First-principles data

At the optB88-vdW//rev-vdW-DF2 level, the reaction Rh(hfac)(CO)2* + O* → Rh(CF3C(O)CC(CF3)O)(CO)2* + OH* on Rh(111) precovered with 7.6 O per nm² (1.57 nm² cell, hfac: hexafluoroacetylacetonate) (remark: the same calculation in rev-vdW-DF2 missed its lab check on clean surfaces' barriers; the layer has a lower arrangement that the search missed; the barrier may be too high, as the path starts above the reactants' lowest state; the layer rearranges into a higher form than its reference, and a lower one may exist; the search may have missed a lower arrangement of the layer; the clean surface's cell may differ in width) shows a difference in gas-referenced transition-state energy between the covered and clean surfaces (covered − clean) of 3.02 eV. At the RPBE//rev-vdW-DF2 level, the reaction Ru(Me-amd)2(CO)2* → Ru(Me-amd)2(CO)* + CO* on Ru(0001) precovered with 5.0 CH3 per nm² (1.59 nm² cell, Me-amd: N,N'-dimethylacetamidinate) (remark: the clean surface was searched harder than the layer; it binds differently on the clean surface) shows a difference in gas-referenced transition-state energy between the covered and clean surfaces (covered − clean) of 2.64 eV. According to rev-vdW-DF2, the reaction Co(iPr-amd)2* → Co(iPr-amd)* + iPr-amd* on Co/Si-terminated CoSi(100) precovered with 10.2 H per nm² (1.56 nm² cell, iPr-amd: N,N'-diisopropylacetamidinate) (remark: this method missed its lab check on clean surfaces' barriers; the clean surface was searched harder than the layer; only an estimate, as no saddle converged; the clean surface's value is doubtful; it binds differently on the clean surface) has a difference in gas-referenced transition-state energy between the covered and clean surfaces (covered − clean) of 2.14 eV. At the optB88-vdW//rev-vdW-DF2 level, the reaction of adsorbed Mo(CO)₆ with adsorbed O to give adsorbed Mo(CO)₅ and adsorbed CO₂ on Mo(321) pre-covered with 10.8 O atoms per nm² (1.67 nm² cell) (remark: the same calculation in rev-vdW-DF2 missed its lab check on clean surfaces' barriers; the barrier may be too high, as the path starts above the reactants' lowest state; it binds differently on the clean surface; the clean surface's cell may differ in width) shows a difference in gas-referenced transition-state energy between the covered and clean surfaces (covered − clean) of 6.65 eV. According to optB88-vdW//rev-vdW-DF2, the reaction Ir(EtCp)(cod)* → Ir(cyclo[CCH2CH2CHCHCH2CH2CH])(EtCp)* + H* on Ir(211) precovered with 7.7 CO per nm² (1.82 nm² cell, cod: 1,5-cyclooctadiene) (remark: the same calculation in rev-vdW-DF2 missed its lab check on clean surfaces' barriers; the barrier may be too high, as the path starts above the reactants' lowest state; the clean surface was searched harder than the layer; it binds differently on the clean surface) has a difference in gas-referenced transition-state energy between the covered and clean surfaces (covered − clean) of 3.59 eV.